First-principles data

r2SCAN+D3(BJ) predicts that C14N2H6SeS (P1, triclinic) (remark: doubtful) has a mh* (harmonic average over directions) of 0.490 m_0. WC predicts that BaSrP2F10 (Imm2, orthorhombic) has a theoretical energy gap of 4.32 eV. PET-MAD-S 1.6 (machine-learned potential) predicts that Ag2CuSiSTe3 (Cm, monoclinic) has a lowest ω_opt(Γ) (< 0 if imaginary) of 35.34 cm⁻¹. DFT (PBEsol) predicts that K6Fe2O5 (Cm, monoclinic) (uniaxial [001] strain of +1.6%, laterally clamped) has a net magnetic moment μ of 0.00 Bohr magnetons per atom. GAM gives MgBi2O4 (C2/m, monoclinic) (4.5 GPa) a mh* (harmonic average over directions) of 0.924 m_0. rVV10 predicts that C7H13Cl2N (P212121, orthorhombic) (1 GPa) has a lowest ω_opt(Γ) (< 0 if imaginary) of 33.04 cm⁻¹. SCAN gives LiNbIrAl (P-42m, tetragonal) (remark: doubtful: it includes the strain energy of another functional's geometry) an enthalpy of formation of -0.70 eV/atom. PET-OMat-S (machine-learned potential) predicts that Mo2AuSe4 (Fd-3m) (remark: not the ground state; without LO-TO splitting) has an ω_max(Γ) of 245 cm⁻¹. DFT (PBEsol) gives TiTaCo (Fmmm, orthorhombic) ((010) biaxial strain, ε∥ = +4.5%, ε⊥ = 0) a DOS near EF (about ±0.2 eV) of 1.278 states/eV per atom, a strain energy Es of 71.67 meV/atom and a ⟨σ∥⟩ (tension positive) of 16.04 GPa. r2SCAN+rVV10 gives C15Bi2O15W3 (P-1, triclinic) (1 GPa) a longest center-to-vertex distance in the O coordination polyhedron of 1.151 Å. DFT (PBEsol) predicts that CaTlSn4 (Immm, orthorhombic) has an enthalpy of formation of -0.28 eV/atom. hybrid DFT (HSE06) predicts that Sn3HgZn3S7 (R3m, rhombohedral) has a theoretical density of 4.382 g/cc, a ⟨dNN⟩ of 2.477 Å, a lattice constant a of 3.913 Å, a lattice constant c of 83.78 Å and an average distance from the Sn site to its 4 nearest neighbors of 2.878 Å.